Calculated properties

When an O atom (bonded to 2 In and 2 Ga; 2.63 Å from the defect) at an O vacancy (charge +2; the missing O was bonded to 2 In and 1 Ga; nearest metals Ga at 2.0 Å, In at 2.0 Å, In at 2.5 Å, In at 3.4 Å and In at 3.4 Å) in amorphous indium-gallium oxide (2:1 In:Ga) is calculated with LAK on r2SCAN geometries (remark: such values missed their lab check; a learned potential made the glass), the ¹⁷O quadrupole coupling constant (C_Q) is 1.65 MHz.